formula, symmetry, system, method, remark, result
3C-carborundum, -, Ti_Si center, r2SCAN with HSE06 band edges, this method missed its lab check, only stable charge state 0.00 e
Ru(Me-amd)(CO) adsorbed on Al-terminated RuAl(100), -, "Me-amd: N,N'-dimethylacetamidinate", optB88-vdW//rev-vdW-DF2, the same calculation in rev-vdW-DF2 missed its lab check, "formation energy relative to Ru(s), CH4(g), NH3(g), H2O(g) and H2(g) 3.67 eV"
Al adatom on a CsCl-type ScAl(100) surface whose outermost layer is aluminum, -, "ideal cut, lowest-energy termination", r²SCAN, this method missed its lab check on pure metals' adatoms, "migration energy 0.23 eV; activation energy for diffusion (formation + migration), stoichiometric crystal at 300 °C 1.36 eV"
CH_S substitutional complex in monolayer 1T-HfS2 without substrate, -, -, r2SCAN+rVV10+SOC, one charge is never the lowest in HSE06 (negative U); such values missed their lab check, "trap level Et − Ev (1+/0) 0.49 eV; trap depth Ec − Et (1+/0) 1.08 eV; Fermi-level position of the +1/0 charge-state transition, with the vacuum level as zero -6.15 eV"
amorphous Ta2O5 with 4.7 OH/nm², -, "reaction C4H10O3P* + H2O → BuPO3H2 + OH* at a full inhibitor layer of butylphosphonic acid (bound by BuPO3H2 + OH* → PC4H10O3* + H2O; 4.7 per nm²), 1.27 nm² cell", optB88-vdW//r2SCAN+rVV10, r2SCAN+rVV10 missed its lab check on layers' densities and losses; one patch of a glass that a learned potential made; the reference surface relaxed to a lower form; the slab has a lower form, "reaction energy to the adsorbed products, relative to the separated reactants -0.33 eV; overall reaction energy, separated reactants to separated products 1.47 eV; product desorption energy 1.81 eV"
surface dissociation step ScI3* + * → ScI2* + I* on Al/Sc-terminated Al3Sc(111), -, -, harmonic transition-state theory on rev-vdW-DF2, this method missed its lab check on barriers, decadic logarithm of the forward rate coefficient in s⁻¹ at 200 °C 5.0; decadic logarithm of the forward rate coefficient in s⁻¹ at 300 °C 6.3; decadic logarithm of the forward rate coefficient in s⁻¹ at 400 °C 7.2; base-10 logarithm of the per-site reverse rate constant in s⁻¹ at 300 °C and unit coverages 11.7; common logarithm of the reaction probability per molecule striking the surface from the gas at 300 °C 0.0
amorphous Al2O3 with 7.2 OH/nm², -, "tricarbonyl(cycloheptatriene)molybdenum adsorbed on a full inhibitor layer of acetylacetone (enol) (bound by Hacac + OH* → C5H7O2* + H2O; 3.6 per nm²), less one molecule per cell,, 1.11 nm² cell, gas at 10 Pa", transition-state theory on optB88-vdW//r2SCAN+rVV10, not checked against measurements; one patch of a glass that a learned potential made; the slab has a lower form; with estimated vibrations, "log10(equilibrium coverage) of the molecularly adsorbed species at 250 °C, as a fraction of sites and with reactions neglected -6.3"
pair of neutral Zr and Ta atoms in vacuum, -, "lowest electronic state found, relative to the separate atoms", scalar-relativistic Hartree-Fock, not checked against measurements, potential energy of interaction with the atoms 0.35 Å apart 9832.3 eV; potential energy of interaction with the atoms 0.4 Å apart 6748.7 eV; potential energy of interaction with the atoms 0.45 Å apart 4744.4 eV; potential energy of interaction with the atoms 0.5 Å apart 3353.5 eV; potential energy of interaction with the atoms 0.6 Å apart 1754.2 eV; potential energy of interaction with the atoms 0.7 Å apart 997.2 eV
amorphous In-Ga oxide (In:Ga = 2:1), -, "O atom (bonded to 3 In and 1 Ga; 3.15 Å from the defect) at an O vacancy (charge +2; the missing O was bonded to 1 In and 2 Ga; nearest metals Ga at 2.3 Å, Ga at 2.4 Å, In at 2.4 Å, Ga at 3.1 Å and Ga at 3.1 Å)", LAK on r2SCAN geometries, such values missed their lab check; a learned potential made the glass; the structure isn't a minimum in HSE06; includes a lasting rearrangement of the glass, NQCC C_Q for ¹⁷O 2.12 MHz
atomic Ru adsorbed on Ru(0001), -, -, rev-vdW-DF2, this method missed its lab check, formation energy referenced to solid Ru 1.34 eV
"freestanding HfO2 membrane with (111) faces and 2 cation layers, derived from the monoclinic P21/c polymorph", -, with 4 H2O taken up on each face per 49 Å² cell, r2SCAN+rVV10, not checked against measurements, in-plane surface stress τ in the direction of the 7.26 Å cell vector (positive in tension) 1.24 N/m; surface stress perpendicular to the 7.26 Å cell edge (tensile positive) -0.45 N/m; absolute shear surface stress along the 7.26 Å lattice vector 0.27 N/m
baddeleyite (zirconium(IV) oxide), -, "C_O–V_O, charge +1, spin 1/2, on the O site with 4 Zr at a mean 2.21 Å and the O site with 3 Zr at a mean 2.09 Å, about C1 symmetry, nucleus: Zr with 6 O at 2.06 to 2.32 Å and 1 C at 2.39 Å, 2.39 Å from the atom with the most spin", r2SCAN on HSE06 geometries, this charge is never the stable one; the isotropic part is numerically unsure by about 3 MHz; the isotropic part lacks core polarization; in a test radical the isotropic part was over 25% off the all-electron value, ⁹¹Zr isotropic hyperfine coupling constant -14.8 MHz
the reaction Mo(HN(CH3)2)(N(CH3)2)N* → Mo(N(CH3)2)N* + HN(CH3)2* on Mo/N-terminated β-Mo2N(001), -, -, RPBE//rev-vdW-DF2, this method puts whole depositions too far uphill, ΔE_rxn (species adsorbed separately) -0.13 eV
*CH2CHO → *CH2CH + *O over Mo(110), -, -, RPBE//rev-vdW-DF2, not checked against measurements, ΔE_rxn (species adsorbed separately) -1.57 eV
"SiOCH, modeled as methylated amorphous SiO2 with 2.8 Si-CH3 and 1.4 OH per nm²", -, "reaction O-H* + RuO4 → O-RuO3(OH)*, 1.45 nm² cell", r2SCAN+rVV10, one patch of a glass that a learned potential made; the slab may have a lower form, H–O bond length of the newly formed bond in the product 0.97 angstrom; Ru–O bond length of the newly formed bond in the product 2.01 angstrom
aqueous [ReO2(O2)(OH)(H2O)], -, "roughly octahedral, singlet, ligand bound by 2 O; ligand, in any protonation state: peroxide", ωB97M-V/SMD//B3LYP-D4 with no outer waters, -, "HOMO energy level (E_HOMO) -10.398 eV; LUMO energy level (E_LUMO, potentially a diffuse state) -0.907 eV; continuum solvation free energy ΔG_solv -100.3 kJ/mol; dipole moment 8.12 D"
β-trisilicon tetranitride, P63/m, "C_Si–H_i, net spin 0 μB at charge +1 and 1 μB at charge 0", HISS, "one charge is never the lowest (negative U); one vibration describes it poorly; such barriers missed their lab check, and real ones can be far lower", Marcus activation energy for electron capture by the defect in charge state +1 0.90 eV; classical barrier for hole capture at charge state 0 (configuration-coordinate diagram) 1.96 eV; Marcus barrier for hole capture in charge state 0 1.00 eV
H interstitial in amorphous In-Zn-O (In:Zn = 1:3), -, "charge -1, with H bonded to Zn at 1.65 Å, Zn at 1.77 Å, and 2.38 Å from the nearest O", r²SCAN, a learned potential made the glass; this method's wavenumbers just missed their lab check, harmonic ν_max of H 1622 cm^-1; Bader charge of H -0.44 e
"bare Si(100), with buckled dimers (p(2×2))", -, "one impact of a neutral 25 eV Ar atom, incident along the normal, aimed at a point 0.1 Å from the highest Si atom, on a line that passes 0.10 Å from Si at the top and 1.82 Å from Si 1.4 Å below the top, slab at 0 K, depths below the host's highest atom, negative above it", r2SCAN molecular dynamics, "one trajectory, not a mean", projectile depth at 1.2 fs -3.77 angstrom; projectile depth at 7.1 fs -3.12 angstrom; projectile depth at 13.1 fs -2.47 angstrom; projectile depth at 19.2 fs -1.82 angstrom; projectile depth at 26.4 fs -1.21 angstrom; projectile depth at 28 fs -1.12 angstrom
elementary step Al(CH3CH(CH2)CH3)3Cl* → Al(CH3CH(CH2)CH3)2Cl* + CH3CH(CH2)CH3* over the Al–Rh-terminated (110) surface of RhAl, -, -, r2SCAN+rVV10//rev-vdW-DF2, the same calculation in rev-vdW-DF2 missed its lab check, activation energy (Ea) relative to the adsorbed reactant state 0.37 eV
3-hexyne adsorbed on bare α-MoO3(010), -, "coverage 0.77 per nm², intact", rev-vdW-DF2//r2SCAN+rVV10, "electrons probably enter the slab's conduction band, so it's sensitive to the cell and method; a bond of the surface opens", adsorption energy E_ads (negative = exothermic) -1.24 eV
"dissociative electron ionisation of an isolated SiOF2 molecule into SiF2⁺, atomic oxygen and 2 outgoing electrons", -, -, r2SCAN-D4//ωB97X-D3(BJ), not checked against measurements, thermodynamic energy threshold E_thr at 0 K 15.86 eV
"gallium-doped AlN, hexagonal BN-like polymorph with planarity enforced, 16.7% cation-site doping", -, "stress-free, one quasi-random Al40Ga8N48 cell", PBEsol, not checked against measurements, E − Ewz 256.5 meV per formula unit
hexagonal gallium mononitride, -, "Ta_Ga center, charge +2, no free-carrier scattering, 1e20 defects/cm³, averaged over directions", r2SCAN + T-matrix and Boltzmann transport, this method missed its lab check on dopants that give free carriers; the defect's scattering is probably a little low, "lattice thermal conductivity (T = 300 K, boundary mean free path Λb = 20 nm) 15.8 W/m-K; lattice thermal conductivity (T = 300 K, boundary mean free path Λb = 100 nm) 32.7 W/m-K; lattice thermal conductivity (T = 300 K, boundary mean free path Λb = 1000 nm) 57.2 W/m-K"
bare (111)-oriented iridium surface, -, "surface Ir atom (bonded to H and 9 Ir; 0.1 Å above the adsorbate-free surface's top heavy atom) beside reacted Ru(EtCp)2 (split into C14H17Ru (on Ir) and H (on Ir)), coverage 0.98 per nm²", RPBE ΔSCF on r2SCAN+rVV10 geometries, "its lab check passed, but had no case like this; other products may be lower", Ir 4f7/2 core-level binding energy relative to EF (calibrated against one experimental peak) 60.62 eV; Ir 4f7/2 core-level shift with respect to the substrate line -0.19 eV
gaseous CrOBr⁻, -, anion of: bromooxochromium, ωB97M-V//ωB97X-D3(BJ), -, spin multiplicity of the lowest electronic state 5
"InGaZnO4 (amorphous, quench rate = 270 K/ps)", -, "O atom (bonded to 1 In and 2 Ga; 3.41 Å from the defect) at interstitial H (charge +1; as a hydroxyl; nearest metals Ga at 2.4 Å, Zn at 2.6 Å, Ga at 2.6 Å, In at 2.7 Å and In at 2.7 Å)", HSE06 on r2SCAN geometries, such values missed their lab check; a learned potential made the glass, NQCC C_Q for ¹⁷O 6.13 MHz
"AlN(0001), with NH2 on three in four of the top Al atoms and NH3 on the rest", -, "reaction NH2* + butanal → N=C4H8* + H2O, 1.00 nm² cell, gas at 10 Pa", transition-state theory on ωB97M-V//r2SCAN+rVV10, "r2SCAN+rVV10 missed its lab check on sticking probabilities; a higher saddle may lie on the way; a lower path may exist; a lower, reacted state exists; other bonds change too; the polar slab has an unscreened field; with estimated vibrations", "Arrhenius activation energy at 250 °C, relative to the adsorbed state 2.18 eV; log10 of the first-order rate constant for reaction of the adsorbed species, in s⁻¹, at 250 °C -10.3; log kb (base 10, backward reaction, s⁻¹) at 250 °C -4.4; log10 of the reactive sticking probability at 250 °C -22.5"
"hydroxylated rutile SnO2(110), with 4.7 terminal OH and 4.7 bridging OH per nm²", -, "reaction O-H* + GaMe3 → O-GaMe2* + CH4 (first ligand exchange), 1.29 nm² cell", RPBE//r2SCAN+rVV10, r2SCAN+rVV10 missed its lab check on barriers; a higher saddle may lie on the way; sensitive to the slab's thickness, activation energy from the adsorbed state 0.65 eV; transition state energy with respect to the isolated reactants 0.85 eV; activation energy of the reverse reaction starting from the adsorbed products 1.89 eV; overall energy barrier including desorption (largest rise from any state to a later one) 0.85 eV
disilicon dinitride oxide (Si2ON2), Cmc21, Ta_Si center, DD-RSH-CAM, "spin-orbit coupling matters here, and is left out; less sure for a partly filled d or f shell; the host's gap may be too wide; this method missed its lab check", trap level Et − Ev (1+/0) 4.66 eV; trap depth Ec − Et (1+/0) 3.45 eV
shorted MIM capacitor with a wurtzite Al0.67Sc0.33N(0001) dielectric and Al(111) electrodes, -, "8 cation planes thick, ordered alloy with zigzag chains of the rarer cation, fcc Al strained to fit the film, abrupt single-domain model, with 1 N removed and 1 O added for each outermost cation at its top interface, polarized toward the top interface", r2SCAN+rVV10, "not checked against measurements; an electrode reconstructed; carriers spilled into the film in r2SCAN+rVV10, so barriers and fields reflect a pinned band edge, not the interface", out-of-plane internal field E_int in the film (positive if parallel to the polarization) -6.7 MV/cm
tetragonal (P42/nmc) Hf0.5Zr0.5O2 with Ce on 6.25% of the cation sites, -, "clamped to the polar phase's (001) plane at 0% biaxial strain, in its own lowest orientation, one quasi-random Hf15Zr15Ce2O64 cell", r2SCAN+rVV10, -, effective coordination number around Ce 7.5; mean bond length at Ce sites 2.293 angstrom; effective coordination number around Hf 6.3; mean bond length at Hf sites 2.134 angstrom; effective coordination number around Zr 6.5; mean bond length at Zr sites 2.150 angstrom